Calculated properties

zinc-blende InSb (F-43m), +2.4% uniaxial strain along [110] by HISS+SOC -> calculated smallest direct gap 0.346 eV, energy relative to the unstrained cell 4.749 meV/atom, uniaxial stress, positive in tension 1.900 GPa [lab value: unstrained InSb (zincblende, F-43m): band gap = 0.17 eV (300 K)]
CdZn2S2Se (P3m1) by WC+SOC -> calculated smallest direct gap 0.953 eV
KAuO2 (Cmcm) by DD-r²SCANH -> calculated smallest direct gap 4.861 eV
Ac$_4$Se$_3$STe$_2$ (No. 8) by HSE -> calculated smallest direct gap 3.036 eV
Mg$_4$ZnTe$_5$ (No. 160) by DD-RSH-CAM+SOC -> calculated smallest direct gap 2.817 eV
AlIn$_3$NP$_3$ (No. 8), +3.6% shear strain between [100] and [010] by HSE -> calculated smallest direct gap 0.480 eV
CaMg2Sb2 (P-3m1), +3% biaxial strain in the (0001) plane, other dimensions held by GGA-PBEsol -> calculated smallest direct gap 0.948 eV
ZnHg$_3$Se$_4$ (No. 38) by HISS -> calculated smallest direct gap 0.795 eV
Sr$_2$Ag$_2$AsPO$_8$ (No. 38), -2% uniaxial strain along [010] by DD-RSH-CAM -> calculated smallest direct gap 6.129 eV
In$_3$BP$_4$ (No. 115) by r²SCAN+rVV10 -> calculated smallest direct gap 0.481 eV
LiIn$_2$AsS$_2$ (No. 119) by GGA-PBEsol -> calculated smallest direct gap 0.653 eV
Cs$_3$AuF$_6$ (No. 2), at 4 GPa by HLE17 -> calculated smallest direct gap 1.055 eV